We ran PBEsol on ZrCo5 (F-43m) and found that its single-crystal elastic constant C44 is 90.33 GPa, its largest local magnetic moment (spin contribution) is 1.670 μ_B, its Poisson's ratio (Voigt–Reuss–Hill average) is 0.326, its polycrystalline P-wave velocity is 6.012 km s⁻¹, its polycrystalline transverse sound velocity is 3.058 km s⁻¹ and its Debye temperature from elastic constants is 444.1 K.
When Sn2AuInNi2 (P-4m2) is calculated with SevenNet-l3i5 (machine-learned potential), the single-crystal elastic constant C44 is 17.18 GPa, the Poisson's ratio (Voigt–Reuss–Hill average) is 0.398, the polycrystalline P-wave velocity is 3.563 km s⁻¹, the polycrystalline transverse sound velocity is 1.464 km s⁻¹ and the Debye temperature from elastic constants is 183.5 K.
We ran PET-OMat-S+D3(BJ) (machine-learned potential) on TlCdAsSe (R3m) and found that its single-crystal elastic constant C44 is 13.67 GPa, its Poisson's ratio (Voigt–Reuss–Hill average) is 0.339, its polycrystalline P-wave velocity is 3.182 km s⁻¹, its polycrystalline transverse sound velocity is 1.569 km s⁻¹ and its Debye temperature from elastic constants is 168.9 K.
We ran MACE-MPA-0 (machine-learned potential) on Al2MoTi5C4 (P-3m1) and found that its single-crystal elastic constant C44 is 96.54 GPa, its Poisson's ratio (Voigt–Reuss–Hill average) is 0.218, its polycrystalline P-wave velocity is 7.743 km s⁻¹, its polycrystalline transverse sound velocity is 4.648 km s⁻¹ and its Debye temperature from elastic constants is 656.1 K.
When Mg2NbIn (P4/mmm) is calculated with PET-OMat-S (machine-learned potential), the single-crystal elastic constant C44 is 71.13 GPa, the Poisson's ratio (Voigt–Reuss–Hill average) is 0.198, the polycrystalline P-wave velocity is 5.363 km s⁻¹, the polycrystalline transverse sound velocity is 3.290 km s⁻¹ and the Debye temperature from elastic constants is 400.2 K.
When Au2InSb (Pmmm) is calculated with SevenNet-l3i5 (machine-learned potential), the single-crystal elastic constant C44 is 5.11 GPa, the Poisson's ratio (Voigt–Reuss–Hill average) is 0.434, the polycrystalline P-wave velocity is 2.830 km s⁻¹, the polycrystalline transverse sound velocity is 0.966 km s⁻¹ and the Debye temperature from elastic constants is 113.3 K.
When ThSrBr6 (R-3) is calculated with PET-MAD-S 1.6 (machine-learned potential), the single-crystal elastic constant C44 is 12.46 GPa, the Poisson's ratio (Voigt–Reuss–Hill average) is 0.215, the polycrystalline P-wave velocity is 2.275 km s⁻¹, the polycrystalline transverse sound velocity is 1.371 km s⁻¹ and the Debye temperature from elastic constants is 134.3 K.
We ran SevenNet-l3i5 (machine-learned potential) on Be2GeSiAs4 (I-4) and found that its single-crystal elastic constant C44 is 42.23 GPa, its Poisson's ratio (Voigt–Reuss–Hill average) is 0.308, its polycrystalline P-wave velocity is 5.335 km s⁻¹, its polycrystalline transverse sound velocity is 2.808 km s⁻¹ and its Debye temperature from elastic constants is 345.4 K.